DFT results

BaIn2GaSn in Imm2 | r2SCAN | average QTAIM atomic volume of Ba: 29.9 Å3 | average QTAIM atomic volume of In: 28.7 Å3 | average QTAIM atomic volume of Ga: 25.6 Å3 | average QTAIM atomic volume of Sn: 33.3 Å3